Computed values

* Cr3Se4 (space group C2/m), (0 0 1)-oriented surface, thickness t = 16.8 Å: PET-OMat-S (machine-learned potential) surface formation energy 1.00 J/m2
* ordered In0.5Ga0.5Se, neutral V_Se (next to 3 In) in a sheet, +2% in-plane biaxial strain, 36-atom supercell: HSE06@PBE (remark: doubtful) E_vac − E_VBM 5.65 eV
* InN, (110) film, about 11 Å thick: PBE E_vac − E_CBM 4.78 eV
* TaAsBr (space group R3m), two-dimensional crystal, 4 layers thick: r2SCAN DOS within ~0.2 eV of EF 0.954 states/eV per atom
* rhodium, (311)-oriented film, thickness of about 11 Å, with substitution of the outermost Rh by Pt: r2SCAN electron work function 5.35 eV
* Se3S (space group Im-3m): PW91 (remark: doubtful: it includes the strain energy of another functional's geometry) alloy formation energy referenced to the Pm-3m phases of sulfur and selenium 9.812 meV atom⁻¹
* HfVO4 (space group P2_1), (0 0 1)-oriented surface, thickness t = 14.9 Å: r2SCAN net spin moment 0.17 Bohr magnetons per atom
* HfWO4 (space group P2_1): PBEsol closest atom–atom distance 2.002 angstrom
* rubidium (space group Im-3m), Cs_Rb, 1/32 substitution: PBE ΔE_sub 0.00 eV
* NiZnAl4 (space group I422): LDA calculated band-gap energy 0.00 eV
* ordered Cd0.5Zn0.5Se (space group R3m), In_Cd, 1/7 substitution: SevenNet-l3i5 (machine-learned potential) ΔE_sub -0.02 eV
* 8H-zinc sulfide, neutral V_S (site 3 of 4), S-rich limit, 48-atom supercell: PET-OMat-S+D3(BJ) (machine-learned potential) formation energy E_f 3.82 eV